{"formula": "unsupported 8-cation-layer (001) slab cleaved from ferroelectric o-Hf0.5Zr0.5O2 (Pca21)", "case": "polar axis c, Hf and Zr in alternate planes, bare, faces named by its polarization as cut", "xc": "r²SCAN+rVV10", "remark": "not checked against measurements", "energy of the crystal that it was cut from relative to the bulk monoclinic (P21/c) phase [meV per cation]": 39.3}
{"formula": "[In(C2H8N2)(OH)(H2O)3]²⁺ in aqueous solution", "case": "octahedral, singlet, ligand bound by 2 amine N; ligand, in any protonation state: ethylenediamine", "xc": "B3LYP-D4/C-PCM with no outer waters", "shortest bond length from In to the ligand's amine N [Å]": 2.255, "longest bond length from In to the ligand's amine N [Å]": 2.270, "bond length from In to hydroxide [Å]": 2.054, "shortest bond length from In to water [Å]": 2.295, "longest bond length from In to water [Å]": 2.307}
{"formula": "amorphous TiO2 with 4.1 OH per nm²", "case": "reaction O-H* + Ru(EtCp)2 → O-Ru(EtCp)* + EtCpH (Ru(EtCp)2 = bis(ethylcyclopentadienyl)ruthenium) at a full inhibitor layer of ethanol (bound by EtOH + OH* → C2H5O* + H2O; 4.1 per nm²), less one molecule per cell,, 1.46 nm² cell, gas at 10 Pa", "xc": "transition-state theory on HSE06-D3(BJ)//r²SCAN+rVV10", "remark": "not checked against measurements; an unconfirmed saddle; one patch of a glass that a learned potential made; with estimated vibrations", "Arrhenius activation energy of the reaction from the adsorbed state (250 °C) [eV]": 2.57, "log10 of the rate constant of the reaction from the adsorbed state in s⁻¹ (250 °C)": -12.1, "log10 of the reverse rate constant in s⁻¹ (250 °C)": 4.4, "log10 of the reaction probability per collision (250 °C)": -22.4}
{"formula": "methylated amorphous SiO2 with 2.8 × 10¹⁴ Si-CH3/cm² and 1.4 × 10¹⁴ OH/cm² (SiOCH model)", "case": "(3-aminopropyl)triethoxysilane adsorbed, 1.45 nm² cell", "xc": "r²SCAN+rVV10", "remark": "not checked against measurements; one patch of a glass that a learned potential made; the slab may have a lower form", "molecular adsorption energy (negative if bound) [eV]": -1.44}
{"formula": "β-gallium oxide", "case": "chromium substituting for gallium (CrGa), charge +2, spin 1/2, on the Ga site with 4 O at a mean 1.84 Å, about Cs symmetry, nucleus: Ga with 6 O at 1.90 to 2.14 Å, 3.33 Å from the atom with the most spin", "xc": "PBEsol on HSE06 geometries", "remark": "the isotropic part lacks core polarization", "isotropic ⁶⁹Ga hyperfine coupling a [MHz]": 18.0, "axial ⁶⁹Ga hyperfine coupling b (A∥ = a + 2b) [MHz]": 1.24}
{"formula": "H interstitial defect in amorphous InGaZnO4", "case": "charge +1, as a hydroxyl whose O is bonded to Zn at 2.03 Å, In at 2.19 Å, Zn at 2.42 Å, with the next O 1.94 Å from H", "xc": "r2SCAN meta-GGA", "remark": "a learned potential made the glass; this method's wavenumbers just missed their lab check", "harmonic O-H stretch wavenumber [cm-1]": 3473, "O-H bond length [Å]": 0.977, "Bader charge of H [e]": 0.57}
{"formula": "(Mg, Hf)-codoped w-Al0.75Sc0.25N with Mg on 2.08% and Hf on 2.08% of cation sites", "case": "stress-free, one quasi-random Al34Sc12HfMgN48 cell", "xc": "r²SCAN+rVV10", "effective coordination number of Al": 4.0, "mean bond length of Al [Å]": 1.902, "effective coordination number of Sc": 4.0, "mean bond length of Sc [Å]": 2.076, "effective coordination number of Mg": 4.0, "mean bond length of Mg [Å]": 2.052}
{"formula": "tetragonal ScNi2Si2", "sg": "I4/mmm, #139", "case": "averaged over orientations, single crystal with fully diffuse surfaces", "xc": "PBEsol + a Boltzmann size-effect model", "remark": "not checked against measurements; its bulk resistivity comes from a calculation that missed its lab check", "square-wire resistivity at 295 K (5 nm wide) [μΩ cm]": 36.1, "square-wire resistivity at 295 K (10 nm wide) [μΩ cm]": 26.2, "square-wire resistivity at 295 K (20 nm wide) [μΩ cm]": 21.2, "square-wire resistivity at 295 K (50 nm wide) [μΩ cm]": 18.4}
{"formula": "c-silicon", "case": "antimony–carbon defect pair (Sb(Si)–C(i)), charge 0, spin 1/2, about Cs symmetry, nucleus: Si with 4 Si at 2.33 to 2.36 Å, 3.71 Å from the atom with the most spin, mean of 2 alike", "xc": "DD-PBE0 on HSE06 geometries", "remark": "the isotropic part lacks core polarization", "isotropic ²⁹Si hyperfine coupling a [MHz]": -19.7, "axial ²⁹Si hyperfine coupling b (A∥ = a + 2b) [MHz]": -2.96}
{"formula": "W(110) (clean surface)", "case": "I atom (bonded to 3 W of the surface; one of 2 alike) of reacted SiH2I2 (split into SiH2 (on W) and 2 × I (on W)), coverage 0.88 per nm²", "xc": "RPBE ΔSCF on r²SCAN+rVV10 geometries", "remark": "its lab check passed, but had no case like this; other products may be lower", "core-level I 3d5/2 binding energy (from the Fermi level, calibrated to one measured line) [eV]": 620.38}
{"formula": "Ni_6 cluster supported on a WS2 monolayer", "case": "unreacted with the surface", "xc": "DFT (PBEsol)", "remark": "the same calculation in r2SCAN+rVV10 missed its lab check", "energy of the heaped or upright form less the flat-lying form [eV]": 1.32}
{"formula": "a-In-Ga-O (cation ratio In:Ga = 1:1)", "case": "O atom (bonded to 1 In and 2 Ga; 2.57 Å from the defect) at interstitial H (charge +1; as a hydroxyl; nearest metals Ga at 2.4 Å, In at 2.6 Å, Ga at 2.9 Å, In at 3.0 Å and In at 3.2 Å)", "xc": "r2SCAN meta-GGA", "remark": "such values missed their lab check; a learned potential made the glass", "quadrupole coupling C_Q of ¹⁷O [MHz]": 5.64, "field-gradient asymmetry η": 0.26}
{"formula": "the gas-phase reaction MoF6 + cyclo[CH2SiH2CH2SiH2] → Mo(CH2SiH2CH2SiH2F)F5", "case": "second reactant: a molecular model of a carbosilane ring of two Si; surface modeled: a low-k organosilicate", "xc": "ωB97M-V//ωB97X-D3(BJ)", "remark": "not checked against measurements", "reaction enthalpy at 298 K [kJ/mol]": -112.0, "Gibbs energy of reaction at 100 °C and 1 bar [kJ/mol]": -58.9, "Gibbs energy of reaction at 200 °C and 1 bar [kJ/mol]": -43.4, "Gibbs energy of reaction at 300 °C and 1 bar [kJ/mol]": -27.8, "Gibbs energy of reaction at 400 °C and 1 bar [kJ/mol]": -12.2}
{"formula": "gas-phase dissociative electron attachment e⁻ + MoOCl(OMe) → MoOCl + OCH3⁻", "xc": "ωB97M-V//ωB97X-D3(BJ)", "remark": "not checked against measurements", "thermochemical threshold energy at 0 K [eV]": 2.60}
{"formula": "bare Cu(111) slab", "case": "reaction [CH3S]* + Hf(NMe2)4 → NMe2* + [CH3S]Hf(NMe2)3 (Hf(NMe2)4 = tetrakis(dimethylamido)hafnium) at a full inhibitor layer of methanethiol (bound by MeSH → CH3S* + ½ H2; 6.1 per nm²), 1.48 nm² cell, gas at 10 Pa", "xc": "transition-state theory on rev-vdW-DF2//r²SCAN+rVV10", "remark": "not checked against measurements; a lower path may exist; an unconfirmed saddle; with estimated vibrations", "log10 of the rate constant of the reaction from the adsorbed state in s⁻¹ (250 °C)": -13.6}
{"formula": "C substituting for one Si atom at a depth of 4.6 Å in Si/Ti-terminated C54-TiSi2(131)", "case": "axes a < b < c, C relaxes off the site", "xc": "rev-vdW-DF2", "height of C above the clean surface's top atoms [Å]": -4.42, "displacement of C from the lattice site [Å]": 1.63, "distance from C to the nearest Si [Å]": 1.94, "Bader charge of C [e]": -2.25, "largest displacement of a host atom [Å]": 0.22}
{"formula": "amorphous GeS2", "case": "one H2 molecule, at one cell's bottleneck, in a ring of 9 Ge and 8 S atoms, centred 2.37 Å from the nearest atom of the undisturbed glass, closest contact H to S 2.49 Å", "xc": "r²SCAN+rVV10", "remark": "a learned potential made the glass; the top is approximate, as no saddle converged", "length of the hop over the barrier [Å]": 4.4, "largest net move of an atom of the glass in the hop over the barrier [Å]": 0.3, "barrier of that single hop from its shallower side (at coarser settings) [eV]": 0.12, "barrier of that single hop from its deeper side (at coarser settings) [eV]": 0.34}
{"formula": "trigonal yttrium oxyfluoride", "case": "interstitial boron (B(i))", "xc": "r²SCAN with HSE06 band edges", "remark": "a lower state may be missing", "zero phonon line (hole capture at charge +1) [eV]": 4.12, "relaxation energy (hole capture at charge +1) [eV]": 2.07, "mean phonon energy (hole capture at charge +1) [meV]": 64, "classical barrier to nonradiative capture (hole capture at charge +1) [eV]": 0.51, "emission width at 300 K (hole capture at charge +1) [eV]": 0.93}
{"formula": "isolated neutral C–Mo diatomic system", "case": "lowest electronic state found, spin-unrestricted", "xc": "scalar-relativistic MP2", "remark": "unlike r2SCAN's", "net number of unpaired spins (0.7 Å apart)": 0.00, "net number of unpaired spins (0.9 Å apart)": 4}
{"formula": "clean TiN(100)", "case": "reaction Ru(EtCp)(dmpd) → Ru(dmpd)* + EtCp* (Ru(EtCp)(dmpd) = (2,4-dimethylpentadienyl)(ethylcyclopentadienyl)ruthenium) at a full inhibitor layer of butylphosphonic acid (bound by BuPO3H2 → PC4H10O3* + ½ H2; 5.6 per nm²), less one molecule per cell,, 1.78 nm² cell, gas at 10 Pa", "xc": "transition-state theory on r²SCAN+rVV10", "remark": "not checked against measurements; a surface atom is drawn up, over an unknown barrier; from a constrained structure, not a true saddle; its electronic state is in doubt; the top may be a constrained point on the way into the layer; with estimated vibrations", "log10 of the prefactor of the reaction from the adsorbed state in s⁻¹ (250 °C)": 13.6, "log10 of the rate constant of the reaction from the adsorbed state in s⁻¹ (250 °C)": -65.8}
{"formula": "amorphous oxide with a metal composition of In:Ga:Zn = 2:1:1", "case": "Ga atom (neighbours O at 1.82, 1.88 and 1.88 Å; H at 1.63 Å; nearest metal Zn at 3.15 Å; 1.63 Å from the defect) at an O vacancy holding one H (charge -1; as H on metal; the missing O was bonded to 2 Ga and 1 Zn; nearest metals Ga at 1.7 Å, Ga at 1.9 Å, Zn at 2.4 Å, Ga at 2.6 Å and Ga at 3.7 Å)", "xc": "LAK ΔSCF on r²SCAN geometries", "remark": "not checked against measurements; a learned potential made the glass; the structure isn't a minimum in HSE06; metals trap two of the electrons, and in HSE06 such forms are almost never as stable as charge +1; without the cell's charged background, about 0.2 eV higher per unit of positive charge", "core-level Ga 2p binding-energy shift (relative to its element's mean in the defect-free film) [eV]": 0.26}
{"formula": "the aqueous oxidation of the Ge-H bond of GeH(GeH3)2-H (a cluster model of germanium) by H2O2", "case": "2 further explicit waters, etchant at 1 mol/L, one-step oxidation", "xc": "ωB97M-V/SMD//B3LYP-D4", "remark": "this method missed its lab check; probably too high, as this functional overestimates saddles with a long O-O bond", "electronic energy of the transition state relative to the separated reactants (Ge-O forms, H-O forms, Ge-H breaks, O-O breaks and 3 H transfers) [kJ/mol]": 120.5}
{"formula": "reactant complex (RC) for the ligand-exchange reaction WO2Cl2 + BH3 → WH(O)2Cl + BH2Cl in the gas phase", "case": "singlet", "xc": "r²SCAN-D4//ωB97X-D3(BJ)", "remark": "not checked against measurements", "enthalpy at 298 K relative to the separated reactants [kJ/mol]": -102.8}
{"formula": "O(2×1)/Mo(110) with threefold-hollow adsorption at θ_O = 0.5", "case": "surface Mo atom (bonded to 2 O and 10 Mo, and to F of the adsorbate; 1.1 Å below the adsorbate-free surface's top heavy atom; one of 3 alike) beside reacted SF6 (split into F3S (on O) and 3 × F (on Mo)), coverage 0.89 per nm²", "xc": "r²SCAN ΔSCF on r²SCAN+rVV10 geometries", "remark": "its lab check passed, but had no case like this; other products may be lower", "core-level Mo 3d5/2 binding energy (from the Fermi level, calibrated to one measured line) [eV]": 228.46, "core-level Mo 3d5/2 binding-energy shift (relative to the substrate's own line) [eV]": 0.57, "initial-state part of the Mo 3d5/2 shift (relative to the substrate's own line) [eV]": 0.66, "final-state (screening) part of the Mo 3d5/2 shift (relative to the substrate's own line) [eV]": -0.09}